free-standing 2H-MoS2 monolayer with Y at the Mo site / DFT-HSE06 (remark: such values missed their lab check) / (−1/−2) defect level above the top of the valence band 2.04 eV / (−1/−2) defect level below the bottom of the conduction band 0.18 eV / vacuum-aligned ε(-1/-2) -4.33 eV
monoclinic hafnium dioxide, Si_O defect, at the 4e position, surrounded by 3 hafnium and 1 oxygen atoms averaging 2.19 Å away / DD-RSH-CAM (remark: a charge may not be stable) / (−2/−3) defect level above the top of the valence band 6.23 eV / (−2/−3) defect level below the bottom of the conduction band 0.55 eV / (−3/−4) defect level above the top of the valence band 6.35 eV / (−3/−4) defect level below the bottom of the conduction band 0.44 eV